DFT results

GdAu2Ge2 [No. 139]
functional: DFT-r2SCAN
enthalpy of formation: -0.50 eV atom⁻¹

LaAlGe [P42mc]
functional: DFT-r2SCAN
smallest unscreened plasma frequency for any polarisation direction: 1.68 eV
largest principal plasma frequency: 1.92 eV
rms electron velocity at the Fermi level: 4.56 10⁵ m/s
ρλ product: 69.3 10⁻¹⁶ Ω m²
product of bulk resistivity and mean free path along the most favourable axis: 64.2 10⁻¹⁶ Ω m²
product of bulk resistivity and mean free path along the least favourable axis: 82.5 10⁻¹⁶ Ω m²

Cs2RbCaF5 [No. 25], compare: mixture
functional: RPBE
V_RPBE: 25.30 Å³/atom
energy of formation E_f at the RPBE level: -2.989 eV atom⁻¹

alpha-germanium(II) telluride
functional: DFT-r2SCAN
bulk modulus B_0: 32 GPa
experiment: bulk modulus = 49.9 GPa